formula & symmetry & case & theory & remark & formation energy [eV] \\
\hline
Ga₇P₂As₂Sb₃ & Cm, monoclinic & neutral vacant Ga site (Va(Ga)) (site 6 of 7), 42-atom simulation cell, with respect to the elemental phases & r²SCAN & doubtful & 2.04 \\